Simulation summary

compound & space group & system & functional & result \\
\hline
Zr$_{2}$MoTiSi$_{4}$ & Pm, #6 & - & GGA-PBEsol & mean density of states in a window of roughly ±0.2 eV centred on E$_{F}$ 0.569 states/eV per atom; Hill shear modulus 94.64 GPa; aggregate Young's modulus Y (VRH) 238.6 GPa; VRH Poisson's ratio 0.261; longitudinal acoustic velocity (polycrystalline average) 7.102 km/s; transverse wave speed c$_{T}$ in a polycrystalline solid 4.041 km/s \\
RuPdSi$_{2}$ & Pmc2$_{1}$, #26 & - & r2SCAN+rVV10 & mean density of states in a window of roughly ±0.2 eV centred on E$_{F}$ 0.141 states/eV per atom \\
Ba$_{2}$PdCuP$_{2}$ & P$\bar{6}$m2, #187 & - & r2SCAN+rVV10 & mean density of states in a window of roughly ±0.2 eV centred on E$_{F}$ 0.241 states/eV per atom \\
MnZnGa & P4/nmm, #129 & - & r2SCAN-L & mean density of states in a window of roughly ±0.2 eV centred on E$_{F}$ 0.588 states/eV per atom; spin polarization P close to the Fermi level -36.50 %; largest single-site spin moment (m$_{max}$) 2.838 Bohr magnetons \\
Hf$_{3}$ZrC$_{4}$ & Pmmm, #47 & with the lattice vectors of Hf$_{3}$TaC$_{4}$ & GGA-PBEsol & mean density of states in a window of roughly ±0.2 eV centred on E$_{F}$ 0.135 states/eV per atom \\
CaScTeSe & R3m & - & HSE & mean density of states in a window of roughly ±0.2 eV centred on E$_{F}$ 0.430 states/eV per atom; mean magnitude of the group velocity on the Fermi surface 5.108 10⁵ m/s \\
V2In & I4/mmm & - & HISS & mean density of states in a window of roughly ±0.2 eV centred on E$_{F}$ 0.394 states/eV per atom; mean magnitude of the group velocity on the Fermi surface 6.093 10⁵ m/s; Hill shear modulus 102.3 GPa; aggregate Young's modulus Y (VRH) 252.2 GPa; stiffness matrix element C11 284.1 GPa; stiffness matrix element C12 125.3 GPa \\
hexagonal diamond Sn & - & -0.5% equibiaxial strain in (0001) & SCAN & mean density of states in a window of roughly ±0.2 eV centred on E$_{F}$ 0.052 states/eV per atom \\